First-principles data

formula; symmetry; system; method; remark; result
amorphous Si2N2O with 1.7 NH2, 3.4 OH and 3.4 NH per nm²; -; "etch step (*NH)(*O)SiF2 + HF(g) → (*O)SiF3···*NH2 (HF adding across the Si-N back bond, with a neighbouring group of the surface as the proton's relay; once the site has reacted with 1 HF), at the Si that starts bonded to F at 1.58, F at 1.60, O at 1.62 and N at 1.68 Å, 1.18 nm² cell"; transition-state theory on r2SCAN+rVV10; "this method missed its lab check on barriers; a higher saddle may lie on the way; its edge-sharing tetrahedra may be unusually reactive; one patch of a glass that a learned potential made; one site of one small amorphous model; the surface is metastable, as it has a lower form"; "log10 of the forward rate per vacant site (s⁻¹) from the gas at a reactant partial pressure of 1 Torr and 250 °C 0.1; log10 of the forward rate per vacant site (s⁻¹) from the gas at a reactant partial pressure of 1 Torr and 600 °C 0.7; decadic logarithm of the barrier-crossing rate constant in s⁻¹ from the adsorbed state at 25 °C -7.9; decadic logarithm of the barrier-crossing rate constant in s⁻¹ from the adsorbed state at 250 °C 0.7; decadic logarithm of the barrier-crossing rate constant in s⁻¹ from the adsorbed state at 600 °C 5.2"
hydroxylated wurtzite ZnO(0001), with 5.6 bridging OH per nm²; -; "O atom (in HOZn; bonded to H and Zn, and to Zn of the surface) of the adsorbed product of the step O-ZnEt* + OH → O-Zn(OH)* + Et (earlier: ZnEt2 binds at O-H and loses Et as C2H6), coverage 0.92 per nm²"; PBEsol ΔSCF on r2SCAN+rVV10 geometries; "its lab check passed, but had no case like this; the slab has an unscreened polarization field; the slab's own field lowers the top's lines by roughly 0.2 eV against the substrate's; the product may have lower forms"; "O 1s core-level binding energy (CLBE, from the surface's pre-adsorption vacuum level, aligned to one measured peak) 534.81 eV; EB(O 1s) − EB(substrate O 1s) 1.29 eV"
amorphous InGaZnO4 with a surface OH density of 6.9 nm⁻²; -; "band of the W-F stretch of F bonded to W (mixed with the bend of OH bonded to two Zn; the lower in wavenumber of 2 such; 2 modes per cell) at the reacting site after the step O-H* + WF6 → O-WF5* + HF, in-plane cell area of 1.2 nm²"; r2SCAN+rVV10; "not checked against measurements; one small patch, and a learned potential made the glass; the product may have lower forms"; integrated IR absorption intensity per cell, polarised along the surface normal 31 km/mol
the aqueous cleavage of the Ge-O bond of Ge(OH)3-OSiH3 (a cluster model of SiGe's oxide) by H3PO4; -; no further explicit waters, etchant at 1 mol/L, associative path; PBE0-D3(BJ)/SMD//B3LYP-D4; this method missed its lab check; "Gibbs free energy of association of the separated reactants into the reactant complex at 25 °C 8.5 kJ/mol; ΔG‡(TS1) vs. separated reactants (Ge–O formation + H transfer, 25 °C) 42.0 kJ/mol; Gibbs free energy change for forming the intermediate adduct from the separated reactants at 25 °C 33.6 kJ/mol; ΔG‡(TS2) with respect to the separated reactants for Ge–O bond scission at 25 °C 37.2 kJ/mol; Gibbs free energy change from the separated reactants to the product complex at 25 °C 12.3 kJ/mol"
clean Si(100)-p(2×2) buckled-dimer surface after addition of 6.8 HCl per nm²; -; recoil ejection of H from the surface, PKA: H with 1 H–Si bond to the surface, depth from topmost atom: 1.87 Å, direction: outward normal, cell: 1.18 nm², temperature: 0 K; r²SCAN; -; "hydrogen–silicon bond length to the surface before the kick 1.48 angstrom; net Bader charge of the kicked hydrogen atom prior to recoil -0.58 e"
the reaction CH3CH2I* → CH3CHI* + H* on Ir(111) precovered with 4.8 I per nm²; -; 1.03 nm² cell; harmonic transition-state theory on r2SCAN+rVV10//rev-vdW-DF2; "the same calculation in rev-vdW-DF2 missed its lab check on clean surfaces' barriers; an adsorbed state may be short-lived"; log10 of the reverse rate constant in s⁻¹ at 300 °C, per site at unit coverages 5.5
beta-Ga2O3; C2/m; Be on Ga's site next to interstitial Li, charge 0, on the Ga site with 4 O at 1.84 to 1.87 Å, atom: Li with 4 O at 1.79 to 1.94 Å, 1 Ga at 2.26 Å and 1 Be at 2.27 Å, part of the defect; r²SCAN; -; ground-state Bader charge of Li 0.83 e
Pt(111) (clean surface); -; ordered monolayer of the carboxylic acid C12H24O3 (R-COOH → RCOO* + ½ H2, R = 11-hydroxyundecyl), 5 molecules/nm², 1 per cell; optB88-vdW on rev-vdW-DF2 geometries; "this kind of calculation missed its lab check; such changes were mostly too negative; noisy by about 0.05 eV"; work-function modification Δϕ due to the coating -2.86 eV
H2* dissociation to 2 H* on C2H5/Ru(0001) at a coverage of 5.9 C2H5/nm²; -; in-plane cell area 1.02 nm²; harmonic transition-state theory on rev-vdW-DF2; "this method missed its lab check on clean surfaces' barriers; no saddle, as the path falls straight to the products"; log10 of the reverse rate constant in s⁻¹ at 300 °C, per site at unit coverages 5.1
co-substituted orthorhombic HfO2 (space group Pbcn, No. 60) with 6.25% Y occupancy of the cation sites and 3.12% H occupancy of the anion sites; -; zero pressure, one Hf30Y2O62H2 SQS; r2SCAN+rVV10; not checked against measurements; relative energy (polar Pca2_1 phase = 0) 82.5 meV per formula unit
gas-phase dissociative ionization e⁻ + SiBr(NMe2)2 → SiBr(NMe2) + NMe2⁺ (rearranged) + 2 e⁻; -; -; ωB97M-V//ωB97X-D3(BJ); not checked against measurements; thermochemical threshold Eth(0 K) 7.58 eV
dissociation of RhH(PF3)4* into RhH(PF3)3* and PF3* on the Rh(111) surface precovered with PF3 at 1.9 nm⁻²; -; in-plane cell area 1.57 nm²; r2SCAN+rVV10//rev-vdW-DF2; "the same calculation in rev-vdW-DF2 missed its lab check on clean surfaces' barriers; the slab's lower magnetic state isn't used"; "activation barrier relative to the adsorbed reactant 0.05 eV; transition-state energy relative to the gas-phase reactant -2.97 eV"
In atom dissolved interstitially in amorphous HfO2; -; in charge state +3, EF = (E_VBM + E_CBM)/2, averaged over the most favourable site per cell; HSE06 on r2SCAN geometries; "not checked against measurements; a learned potential made the glass; the glass settled further in some cells"; E_sol (ref. free In atom) -2.00 eV
HF2⁻-induced splitting of the Zr–O bond in a water-solvated zirconium silicate cluster (Zr(OSiH3)2(OH)-OSiH3); -; 3 additional explicit waters, etchant concentration 1 mol/L, via initial coordination of the entering group to the metal; LC-ωPBE-D3(BJ)/SMD//B3LYP-D4; "this method missed its lab check; another path, with a much lower barrier, may be taken instead; the metal has fewer neighbors than in many solids, so may react far more easily than its film; the metal may hold too few waters; ωB97M-V's barriers on metals are below measured ones; forms with a further bridge, which can be much lower, were left out"; "ΔG‡ at 25 °C (maximum rise in G from the reactants or any prior minimum) 58.5 kJ/mol; log₁₀(k_TST/s⁻¹) per bond (25 °C, [etchant] = 1 M) 2.5"
amorphous ternary oxide containing gallium and zinc in a mole ratio of 1 to 2; -; "Ga atom (bonded to 5 O; 2.40 Å from the defect) at interstitial H (charge +1; as a hydroxyl; nearest metals Ga at 2.4 Å, Zn at 2.5 Å, Zn at 2.6 Å, Zn at 2.8 Å and Ga at 2.9 Å)"; r²SCAN; "not checked against measurements; a learned potential made the glass; includes a lasting rearrangement of the glass; without the cell's charged background, about 0.2 eV higher per unit of positive charge; with the core hole its sign may differ"; "initial-state ΔBE(Ga 1s) vs. the Ga mean in the defect-free film 0.55 eV; defect-induced initial-state shift in the Ga 1s binding energy of the same atom 0.11 eV"
cubic ordered AlSb0.75As0.25; P-43m, No. 215; substitutional iridium on the aluminum site (Ir_Al), atomically ordered alloy; DD-RSH-CAM; a lower state may be missing; "ZPL of the conduction-band-to-defect transition (initial charge state +1) 1.08 eV; reorganization energy for electron capture by the q = +1 defect 0.13 eV; average phonon energy ⟨ħω⟩ for electron trapping at a defect of charge +1 25 meV; Huang–Rhys factor (lower bound) for electron capture in the +1 charge state 5.2; classical NMP barrier (e⁻ capture, initial charge state +1) 1.77 eV; emission peak energy for radiative electron capture in charge state +1 0.95 eV"